DFT results

At the BLYP level, trigonal InLuY$_{2}$Mg$_{2}$ in P$\bar{3}$m1, #164 (ε$_{biax}$ = -0.75% in the (0001) plane) shows a near-Fermi-level density of states (DOS, window half-width ≈ 0.2 eV) of 0.854 states/eV per atom, a strain energy E$_{s}$ of 1.152 meV atom⁻¹ and a mean in-plane stress σ$_{∥}$ (positive = tensile) of -0.899 GPa. At the mBEEF level, CoS in P63/mmc (on the lattice of TaS) shows a near-Fermi-level density of states (DOS, window half-width ≈ 0.2 eV) of 0.454 states/eV per atom, a ⟨v$_{F}$⟩ of 2.858 10⁵ m/s, a spin polarization near the Fermi level of 86.34 % and a highest spin moment of any atom of 1.261 Bohr magnetons.